Calculated properties

barium palladium antimonide (BaPdSb) (No. 187) | PET-OMat-S (machine-learned potential) | incompressibility: 49 GPa
thallium thorium tin sulfide (Tl2ThSnS4) (No. 10) | vdW-DF-cx | hole effective mass (harmonic mean over directions): 0.329 m0
sodium mercury bismuth fluoride (NaHgBiF6) (No. 143) | r²SCAN | static dielectric constant: 24.5
beryllium zinc sulfide (BeZn3S4) (No. 215) | r²SCAN | ρ: 3.806 g/cm^3 | avg. NN distance rNN: 2.213 angstrom | unit-cell parameter a: 5.259 angstrom | mean nearest-neighbour (NN) distance of zinc for a coordination number of 4: 2.324 angstrom | mean nearest-neighbour (NN) distance of beryllium for a coordination number of 4: 2.147 angstrom